First-principles data

| Crystal | Symmetry | System | Theory | Remark | ⁴⁷Ti QCC [MHz] |
|---|---|---|---|---|---|
| rutile TiO2 | P42/mnm | interstitial H, charge 0, spin 1/2, about C1 symmetry, nucleus: Ti with 6 O at 1.91 to 2.00 Å, 3.5 Å from the atom with the most spin | r2SCAN on HSE06 geometries | not checked against measurements; the sign means little, as η is near 1 | -12.0 |